[r2SCAN meta-GGA] K4Pa3NpO12 [Im-3m]: max. atomic-sphere spin moment m_s = 1.84 Bohr magnetons
[r2SCAN meta-GGA] Ba3IrAu [P21/m]: shear modulus of elasticity = 8.6 GPa, modulus of elasticity = 22.9 GPa, Poisson's ratio = 0.33, theoretical density = 7.21 g/cm3, bulk modulus under hydrostatic loading = 19.3 GPa, A_U = 2.6
[r2SCAN meta-GGA] tetragonal VMn₂Zn [P4/mmm, No. 123]: bulk elastic modulus = 102 GPa
[r2SCAN meta-GGA] tetragonal Nb₂Ni₉Ga [P4/mmm, No. 123]: ρλ product along the least favorable axis = 41.0 ×10⁻¹⁶ Ω m²
[r2SCAN meta-GGA] monoclinic cadmium thiogermanate [Cc, No. 9]: S 3p-band center vs. VBM (occupied states) = -1.94 eV
[r2SCAN meta-GGA] orthorhombic AgAu₄ [Immm, No. 71] (remark: metallic, and in good metals electrons carry most of the heat): bulk/shear modulus ratio = 6.09, longitudinal sound velocity = 3.22 km s⁻¹, S-wave velocity V_S = 1.18 km s⁻¹, Debye-averaged speed of sound = 1.34 km s⁻¹, Debye characteristic temperature = 154 K, amorphous limit of the lattice thermal conductivity = 0.46 W/mK
[r2SCAN meta-GGA] La2Pd6GaB [Pmmn]: volume per atom = 18.4 Å^3/atom
[r2SCAN meta-GGA] VCrSi4 [C2/m]: average Bader charge of V = 0.85 e, average Bader charge of Cr = 0.40 e, average Bader charge of Si = -0.31 e
[r2SCAN meta-GGA] orthorhombic SrNiPuS₃ [Cmcm, No. 63]: number of electrons in occupied 3d states per Ni atom = 8.8, DOS-weighted average of E − E_F over occupied Ni 3d states = -1.74 eV, number of electrons in occupied 6d states per Pu atom = 2.4, number of electrons in occupied 5f states per Pu atom = 5.3, DOS-weighted average of E − E_F over occupied Pu 5f states = -1.42 eV, number of electrons in occupied 3p states per S atom = 4.8
[r2SCAN meta-GGA] tetragonal BST50 [P4/mmm, No. 123]: in-plane (ab) electron effective mass = 0.71 m_e, electron mass parallel to the c-axis = 0.71 m_e
[r2SCAN meta-GGA] Ni3IrSb8 [P2/m], 193Ir Mössbauer spectrum: isomer shift (IS) at the Ir site relative to Ir metal = 0.00 mm/s
[r2SCAN meta-GGA] orthorhombic Y₆ZnAl₅ [Cmmm, No. 65]: average Bader charge of Y = 1.37 e, average Bader charge of Zn = -1.16 e, average Bader charge of Al = -1.41 e